When MgPd$_{5}$P (P4/mmm) is calculated with r2SCAN, from the Fermi surface, the ⟨ω$_{p}$⟩ is 4.23 eV.
When tricalcium tellurate (P2$_{1}$/c) is calculated with hybrid DFT (HSE06), the static dielectric constant ε$_{0}$ is 14.
When GaAlN2 (I-42d) is calculated with HSE06+D3, the magnetization M is 0.0 μB/atom.
We ran DFT (r2SCAN) on tantalum disilicide (I4/mmm) and found that its formation energy is -0.4 eV per atom. As measured, TaSi2 (P6222) has a formation enthalpy of -116 kJ/mol (298.15 K).
When perovskite calcium titanium oxide (Pnma) is calculated with GW (G₀W₀@r2SCAN), the calculated band-gap energy is 4.3 eV. Experiment gives CaTiO3 (Pnma) a band gap of 3.5 eV (perovskite, approximate).
When L12 Fe3Ga (Pm-3m) (double counting: fixed, bands: pbesol, kelvin: 600) is calculated with PBEsol+DMFT at 600 K with a fixed double counting, paramagnetic, with an assumed rate for phonons, the paramagnetic-state electrical resistivity at 600 K from dynamical mean-field theory is 101 μΩ·cm and the paramagnetic-state thermoelectric power at 600 K from dynamical mean-field theory is -5 μV K⁻¹.
When rock-salt lead polonide is calculated with hybrid DFT (HSE06) (remark: without spin-orbit coupling), the calculated band-gap energy is 0.7 eV.
When CsDyZnTe$_{3}$ (Cmcm) is calculated with r2SCAN+rVV10, the modulus of rigidity (G) is 15 GPa and the modulus of elasticity is 37 GPa.
We ran DFT (r2SCAN) on Fe$_{3}$Ni$_{13}$ (Im-3m) and found that its modulus of rigidity (G) is 106 GPa and its modulus of elasticity is 272 GPa.
We ran r2SCAN+U on Mg$_{2}$VF$_{6}$ (P4$_{2}$/mnm) and found that its bulk modulus B$_{0}$ is 105 GPa.
When Na$_{2}$TlCl$_{3}$ (Pmc2$_{1}$) is calculated with hybrid DFT (HSE06), the calculated E$_{g}$^dir is 4.60 eV.
We ran DFT (r2SCAN) on huntite-type erbium aluminium borate and found that its formation energy is -3.1 eV per atom.